Simulation summary

When an Os substitutional on Zn in wurtzite zinc oxide [P6$_3$mc] (μ$_{tot}$(q = +3) = 1 μB, μ$_{tot}$(q = +2) = 0 μB) is calculated with HSE (remark: such values missed their lab check), the relaxation energy (charge +3, from the geometry of charge +2) is 0.83 eV, the Huang Rhys factor (charge +3, from the geometry of charge +2) is 23, the effective phonon energy (charge +3, along the +3/+2 configuration coordinate) is 31 meV, the relaxation energy (charge +2, from the geometry of charge +3) is 0.88 eV, the Huang Rhys factor (charge +2, from the geometry of charge +3) is 24 and the effective phonon energy (charge +2, along the +3/+2 configuration coordinate) is 32 meV. When the band of the bend of OH bonded to two Hf (mixed with the bend of OH bonded to three Hf; the 4th highest in wavenumber of 4 such; one mode per cell) at the reacting site after the step O-H* + HfCl4 → O-HfCl3* + HCl on hydroxylated (001) surface of monoclinic HfO$_2$ with 7.6 bridging OH groups per nm² (1.1 nm² supercell) is calculated with GGA-PBEsol (remark: not checked against measurements; the product may have lower forms; less sure, as it couples to atoms that were held), the infrared intensity (per cell, field normal to the surface) is 33 km/mol.